First-principles data

| formula | space group | functional | remark | result |
|---|---|---|---|---|
| GeSi₄C₅ | Imm2 | GFN1-xTB (tight binding) | doubtful | reciprocal of the direction-averaged inverse hole effective mass 0.715 mₑ |
| Zn₇Se₅Te₂ | R3m | GGA-PBEsol | - | reciprocal of the direction-averaged inverse hole effective mass 0.278 mₑ; G_VRH 27.09 GPa; polycrystalline Young's modulus (Hill) 70.58 GPa; stiffness matrix element C11 101.9 GPa; stiffness matrix element C12 40.82 GPa |
| CsRbPdH₄ | P-4n2 | GGA-PBEsol | doubtful | reciprocal of the direction-averaged inverse hole effective mass 8.067 mₑ |
| LiIn₂NbO₆ | R3 | GGA-PBEsol | - | reciprocal of the direction-averaged inverse hole effective mass 2.148 mₑ; G_VRH 45.32 GPa; polycrystalline Young's modulus (Hill) 116.3 GPa; stiffness matrix element C11 199.8 GPa; stiffness matrix element C12 89.57 GPa |